Calculated properties

1. Nb2Mn4FeCo (space group P1): GGA-PBE lattice constant a 5.121 Å, lattice constant b 5.148 Å, lattice constant c 8.456 Å
2. ZnSiO3 (space group C2/m), -1.5% uniaxial strain along [010]: GGA-PBEsol lattice constant a 12.27 Å, lattice constant b 2.776 Å, lattice constant c 5.716 Å, density 5.002 g/cm³, mean distance to the nearest neighbour 1.766 Å, shortest distance from Zn to its first shell of neighbours 1.896 Å; vs observed: unstrained ZnSiO3 (ilmenite, R-3): density 5.253 g/cm³ (X-ray density, powder X-ray diffraction)
3. Mo3ReS8 (space group P-6m2, No. 187), at a pressure of 1.5 GPa: r2SCAN+D3(BJ) lattice constant a 3.163 Å, lattice constant c 23.98 Å, density 5.840 g/cm³, mean distance to the nearest neighbour 2.393 Å, shortest distance from Re to its first shell of neighbours 2.382 Å, longest distance from Re to its first shell of neighbours 2.382 Å
4. Cs2Al2SO3 (space group R-3m, No. 166): GGA-PBE lattice constant a 5.839 Å, lattice constant c 17.03 Å, density 3.962 g/cm³, mean distance to the nearest neighbour 2.255 Å